Simulation summary

* nickel boride (Ni2B) [Pnma], neutral B_{i}, Ni-rich case, periodic cell with 24 atoms: r2SCAN+rVV10 (remark: doubtful: it includes the strain energy of another functional's geometry) defect formation energy 1.5 eV
* pilsenite (Bi4Te3), Pb_{Bi} (6-fold site), substitution level 1/16: r2SCAN+rVV10 energy of substitution -0.4 eV
* intermetallic Rh3Ga [Pm-3m]: DFT (PBEsol) elastic stiffness coefficient c44 116.0 GPa, Poisson's ratio from the Hill-averaged bulk and shear moduli 0.385
* Ta3Al2C [P4132], O substituting for C, 1 in 4: r2SCAN meta-GGA energy of substitution -2.0 eV